compound; symmetry; case; theory; DOS within ~0.4 eV of E_F [states/eV per atom]
Ag5Cu4; C2/m, monoclinic; Pt substituting for Ag (Pt(Ag)) (site 2 of 3), on 1 of 20 sublattice sites; DFT-r2SCAN; 0.292
Ba2Au3Zn4Sn; C222, orthorhombic; Ag substituting for Zn (Ag(Zn)) (site 2 of 3), on 1 of 12 sublattice sites; r²SCAN+rVV10; 0.460
CaIrCoSi2; I-4m2, tetragonal; neutral Ca-on-Ir antisite defect (Ca(Ir)), cell size N_atoms = 25; DFT-PBEsol; 0.547
Cu2GeSe3; P31m; Bi substituting for Ge, 1 in 6; DFT-HSE06; 0.180
Ba4IrCuZn2; P-6m2, hexagonal; neutral vacant Cu site (Vac(Cu)), cell size N_atoms = 32; DFT-PBEsol; 0.802
ScGe; Cmcm; As substituting for Ge, 25% As; BEEF-vdW; 0.452
Mo2GaB; P63/mmc; neutral Mo vacancy, 32-atom cell; DFT-PBEsol; 0.455
TaNb2C3; C2/m, monoclinic; P substituting for C (P(C)) (site 1 of 2), on 1 of 18 sublattice sites; DFT-HSE06; 0.281